Calculated properties

| formula | symmetry | case | theory | remark | result | experiment |
|---|---|---|---|---|---|---|
| a-InGaZnO4 | - | O atom (of those within 4 Å) whose 1s level changes most at an O vacancy holding one H (charge -1; with two electrons trapped on metals) | LAK ΔSCF on r2SCAN geometries | not checked against measurements; a learned potential made the glass; without the cell's charged background, about 0.2 eV higher per unit of positive charge; most sites may ionize in a larger cell; some sites aren't minima in HSE06; some sites include a lasting rearrangement of the glass; most sites are probably less stable than at charge +1 | O 1s BE shift vs. the defect-free film's O mean (average of the 7 sites with 2 In, 1 Ga, and 1 Zn nearest neighbors) 0.15 eV; chemical shift of the O 1s binding energy with respect to its average in the defect-free film, averaged over the 4 O atoms bound to 2 In and 2 Zn -0.51 eV; O 1s BE shift vs. the defect-free film's O mean (average of the 7 sites with 1 In, 1 Ga, and 1 Zn nearest neighbors) -0.37 eV; O 1s BE shift vs. the defect-free film's O mean (average of the 5 sites with 1 In, 1 Ga, and 2 Zn nearest neighbors) 0.04 eV; chemical shift of the O 1s binding energy with respect to its average in the defect-free film, averaged over the 6 O atoms bound to 1 In and 3 Zn -0.87 eV | - |
| gas-phase reaction of Ir(CH2CHCH2)(CO)3 with CH4 giving the oxidative-addition product IrH(CH2CHCH2)(CH3)(CO)3 | - | - | PW6B95-D3(BJ)//ωB97X-D3(BJ) | the same calculation in ωB97M-V missed its lab check on activation energies | enthalpy barrier at 298 K with respect to the free reactants on the singlet potential energy surface 170.9 kJ/mol | - |
| Ga3AlP4 | P-43m, cubic | Si interstitial (Si_i), atomically ordered alloy | G0W0@r2SCAN + r2SCAN relaxation energies | a lower state may be missing; the guest may have taken a host atom's site; an unsure finite-size correction; not converged with the cell's size; not checked against measurements | (4+/2+) thermodynamic transition level above the valence band edge 0.50 eV | - |
| perovskite SrZrO3 with 1 Ga for Zr and 1 interstitial H in 8 formula units | - | lowest arrangement found, stress-free, space group P1 | r2SCAN+rVV10 | not checked against measurements | average bond length at the Sr sites 2.673 Å; d_min of Sr bonds 2.477 Å; effective number of neighbours coordinating strontium 8; maximum atomic displacement of Sr relative to its ideal position 0.28 Å; average bond length at the Zr sites 2.093 Å; d_min of Zr bonds 1.998 Å | - |
| NiSi | Pnma | Ir on Ni's site, rich limits set by the pure elements or spontaneous vacancies, ignoring other compounds | PBEsol on r2SCAN geometries | not checked against measurements | solution energy of Ir under Ni-rich conditions, relative to bulk Ir -0.29 eV; solution energy of Ir under Si-rich conditions, relative to bulk Ir -1.47 eV | - |
| Zr substituting for Ni at the Σ5 (210)[001] symmetric tilt grain boundary in CsCl-type NiAl | - | one Zr atom per 0.37 nm² of boundary, pulled along its normal at 0 K with the lateral lattice held, 88-site bicrystal 5.7 Å across at its narrowest with boundaries 14 Å apart | DFT (r2SCAN) | a rearranged structure's, as it gave way in part first, so it may depend much on the loading steps | ½(σ_xx + σ_yy) at peak σ_zz, z along the loading normal, tension positive 10.2 GPa; in-plane shear stress on the boundary at peak normal stress 0.0 GPa | - |
| Co (cobalt) | Fm-3m, cubic | loosely packed step along the [11-2] direction on the (111) facet, 10-fold coordinated Co atom (neighbors within 2.94 Å) on the stepped (354) surface with 9.8 Å wide terraces and unreconstructed single-layer steps | DFT-PBEsol | - | outward relaxation perpendicular to the vicinal surface relative to the bulk-terminated position 0.03 Å; average change from bulk in the lengths of bonds to neighboring atoms -0.2 %; centre of the occupied d band (ε_d − E_F) -2.12 eV; magnetic moment on the atom 1.67 μB | - |
| 4H-SiC(000-1), with one H on each top C atom, after replacing 3.1 H per nm² by Cl | - | reaction H(surface) + HCl(g) → Cl(surface) + H2(g), 0.98 nm² cell | RPBE//r2SCAN+rVV10 | r2SCAN+rVV10 missed its lab check on metals; on the hexagonally stacked one of this polytype's two terraces | average reaction energy from zero to this coverage 0.99 eV; mean reaction energy between 1.0 nm⁻² and this coverage 1.01 eV | - |
| Ba-doped antipolar orthorhombic Pbca Hf0.5Zr0.5O2 with 6.25% Ba on the cation sites and 3.12% charge-compensating O vacancies on the O sites | - | Hf15Zr15Ba2O62 SQS supercell, one configuration, matched to the polar phase's (111) plane at 0% biaxial strain, own lowest-energy orientation | r2SCAN+rVV10 | - | effective number of nearest neighbors of Ba 7.1; d_mean(Ba), bond length 2.635 Å; effective number of nearest neighbors of Hf 6.6; d_mean(Hf), bond length 2.127 Å; effective number of nearest neighbors of Zr 6.5; d_mean(Zr), bond length 2.143 Å | - |
| m-zirconia | - | Y–F complex (YZr–FO), charge +1, spin 1/2, on the O site with 3 Zr at a mean 2.09 Å, about C1 symmetry, nucleus: Zr with 7 O at 2.05 to 2.28 Å, 2.18 Å from the atom with the most spin | hybrid DFT (HSE06) | the isotropic part lacks core polarization | Zr-91 spin-dipolar hyperfine constant A_dip (A∥ = A_iso + 2A_dip) 0.57 MHz | - |
| bare monoclinic HfO2 (-111) slab | - | band of the rock of CH3 bonded to N (the highest in wavenumber of 3 such; 2 modes per cell) at the reacting site after the step SiMe2(NMe2)2 → SiMe2(NMe2)* + NMe2*, 1.3 nm² per periodic cell | r2SCAN+rVV10 | such values missed their lab check in r2SCAN+rVV10; the product may have lower forms | ω_harm (intensity-weighted mean) 1256 cm-1 | - |
| rearranged form of fluorinated α-Al2O3(1-102), with terminal F and bridging F, after replacing 1.6 O per nm² by 2 F each | - | 1.22 nm² slab cell | r2SCAN+rVV10 | a rebuilt layer, which a real surface needn't reach | mean net atomic charge (Bader) of added F with 1 Al neighbors -0.86 e; average F–Al distance for added F with 1 bonded Al neighbours 1.631 Å | - |
| reaction Cu(vtms)* → Cu* + vtms* on Al/Cu-terminated θ-CuAl2(101) | - | vtms: vinyltrimethylsilane, SiC5H12 | optB88-vdW//rev-vdW-DF2 | this method puts whole depositions too far uphill | ΔE of reaction with adsorbates at infinite separation -0.13 eV | - |
| amorphous In-Ga-Zn oxide (In:Ga:Zn = 1:4:1) | - | Ga atom (neighbours O at 1.86, 1.93, 1.94, 2.04 and 2.26 Å; H at 1.85 Å; nearest metal Zn at 2.84 Å; 1.85 Å from the defect) at an O vacancy holding one H (charge 0; as H on metal; the missing O was bonded to 2 Ga; nearest metals Ga at 1.7 Å, Ga at 2.1 Å, Ga at 2.7 Å, Zn at 2.8 Å and Zn at 3.1 Å) | LAK on r2SCAN geometries | not checked against measurements; a learned potential made the glass; it may ionize in a larger cell; the isotropic part lacks core polarization; this form is never the stable one in HSE06 | isotropic hyperfine parameter for ⁶⁹Ga 292 MHz; smallest-magnitude principal value of the ⁶⁹Ga hyperfine tensor 275 MHz; principal value of A(⁶⁹Ga) with the second-largest magnitude 277 MHz; ⁶⁹Ga HFC tensor principal value of greatest magnitude 325 MHz | - |
| bare AlN (11-20) surface | - | reaction B(C2H5)3(g) → B(C2H5)2* + C2H5* (dissociative adsorption; B(C2H5)2 goes to the N atom and C2H5 to the Al atom) at two bonded surface atoms (bare Al and bare N), A_cell = 1.07 nm² | r2SCAN+rVV10 | - | length of the newly formed B–N bond in the product 1.43 Å; length of the newly formed C–Al bond in the product 1.98 Å | - |
| amorphous indium-zinc oxide (1:5 In:Zn) | - | Zn atom (with a share of the trapped electrons; neighbours O at 1.95, 1.96 and 2.01 Å; nearest metal In at 2.77 Å; 2.07 Å from the defect) at an O vacancy (charge 0; the missing O was bonded to 2 In and 2 Zn; nearest metals In at 1.7 Å, Zn at 1.9 Å, Zn at 2.1 Å, In at 2.9 Å and Zn at 3.2 Å) | r2SCAN ΔSCF | not checked against measurements; a learned potential made the glass; it may ionize in a larger cell | Zn 2p core-level shift (CLS) from the mean Zn binding energy in the pristine film -0.01 eV | - |
| gaseous GeMe2I | - | name: iododimethylgermanium | G0W0@ωB97X-D3(BJ)//ωB97X-D3(BJ) | not checked against measurements | electron binding energy of occupied level 7, numbered downward from the highest with degenerate levels taken together 11.2 eV; electron binding energy of occupied level 8, numbered downward from the highest with degenerate levels taken together 11.5 eV; electron binding energy of occupied level 9, numbered downward from the highest with degenerate levels taken together 14.4 eV; electron binding energy of occupied level 10, numbered downward from the highest with degenerate levels taken together 14.8 eV; electron binding energy of occupied level 11, numbered downward from the highest with degenerate levels taken together 15.7 eV; electron binding energy of occupied level 12, numbered downward from the highest with degenerate levels taken together 16.4 eV | - |
| amorphous Ga2O3 | - | H atom (of a hydroxyl; nearest O at 1.009 and 1.62 Å; its O has Ga at 1.86 Å (which has 4 O), Ga at 1.95 Å (5 O)) at interstitial H (charge +1; as a hydroxyl; nearest metals Ga at 2.4 Å, Ga at 2.4 Å, Ga at 2.6 Å, Ga at 2.7 Å and Ga at 3.4 Å) | DFT (r2SCAN) | such values missed their lab check, which had only other elements; a learned potential made the glass | electric quadrupole coupling constant C_Q of the ²H nucleus 0.174 MHz; quadrupolar asymmetry parameter η_Q 0.08 | - |
| zincblende SiGe | - | Ni dopant on a Si site (NiSi), an ordered alloy, charge +1, spin 1/2, about C3v symmetry, nucleus: Si with 4 Ge at 2.40 Å, 7.86 Å from the atom with the most spin, mean of 3 alike | r2SCAN on HSE06 geometries | sensitive to the k-mesh; rough, as it's sensitive to the k-mesh; the isotropic part lacks core polarization | isotropic part of the ²⁹Si hyperfine tensor -4.27 MHz; A_dip(²⁹Si) (A∥ = A_iso + 2A_dip) -1.20 MHz | - |
| TiN (titanium nitride) | Fm-3m, cubic | (221) slab, unreconstructed vicinal of Ti-terminated (111), edge termination second lowest in energy in PBEsol at midpoint chemical potentials, minimum coordination 2 (on Ti), Δn_N = −0.33 per period relative to crystal and terraces | LDA on rescaled PBEsol geometries | not checked against measurements | electron work function 4.1 eV | TiN (Fm-3m): work function = 4.5 eV |
| rutile tin dioxide | P42/mnm, tetragonal | Hg dopant on a Sn site (HgSn), charge -1, spin 1/2, about C2h symmetry, nucleus: Sn with 6 O at 1.97 to 2.08 Å, 3.22 Å from the atom with the most spin, mean of 2 alike | hybrid DFT (HSE06) | the isotropic part lacks core polarization | ¹¹⁹Sn isotropic hyperfine parameter 71.3 MHz; anisotropic part (A∥ − a)/2 of the ¹¹⁹Sn hyperfine interaction -0.63 MHz | - |
| HfN (hafnium nitride) | Fm-3m, cubic | under uniaxial tension along [111], all other stress components relaxed | DFT (r2SCAN) | - | lateral strain ε_lat normal to the plane containing the load axis and [1-10] at 15% longitudinal tensile strain -3.3 %; lateral strain ε_lat normal to the plane containing the load axis and [1-10] at 17.5% longitudinal tensile strain -3.6 % | - |
| amorphous indium-gallium oxide (2:1 In:Ga) | - | Ga atom (neighbours O at 1.86, 1.86 and 1.88 Å; H at 1.56 Å; nearest metal Ga at 3.04 Å; 1.56 Å from the defect) at an O vacancy with one H 2.8 Å away (charge -1; as H on metal; the missing O was bonded to 2 In and 2 Ga; the metals nearest to the vacant site are In at 1.8 Å, Ga at 1.9 Å, In at 2.2 Å, Ga at 2.5 Å and Ga at 3.6 Å) | LAK ΔSCF on r2SCAN geometries | not checked against measurements; a learned potential made the glass; metals trap two of the electrons, and in HSE06 such forms are almost never as stable as charge +1; includes a lasting rearrangement of the glass; without the cell's charged background, about 0.2 eV higher per unit of positive charge | Ga 2p core-level shift (CLS) from the mean Ga binding energy in the pristine film -0.41 eV | - |
| clean Ir(111) | - | Ti atom (in Cl3Ti; bonded to 3 Cl, and to 3 Ir of the surface) of the adsorbed product of the step TiCl4 → TiCl3* + Cl*, areal coverage of 0.98 per square nanometer | r2SCAN+rVV10 | the product may have lower forms | shortest Ti-Cl bond distance 2.20 Å; max. Ti-Cl bond distance 2.30 Å; shortest Ti–Ir_surf bond distance 2.36 Å; d_max(Ti–Ir) to the surface 2.94 Å; height h above the top non-H atom of the adsorbate-free slab 2.2 Å | - |